crystal; symmetry; method; remark; ΔE_f [eV per atom]
Al1 O1 Y3; Pm-3m; LDA; -; -1.6
TaPt2; I4/mmm; TPSS; doubtful: it includes the strain energy of another functional's geometry; -0.7
Mn1 Tl12; Im-3; SevenNet-l3i5 (machine-learned potential); -; 0.1
cobalt metavanadate; C2/m; optB86b-vdW; doubtful: it includes the strain energy of another functional's geometry; -2.1
rhombohedral perovskite LaCuO3; -; r²SCAN+D3(BJ); -; -2.3
Na2AgTlBr6; R3; HSE06; -; -1.0
Hf1 Pt1 S6 V1; P3m1; OFR2; doubtful: it includes the strain energy of another functional's geometry; -1.0
Al2 In3 N5; I-4m2; HSE06; -; -0.5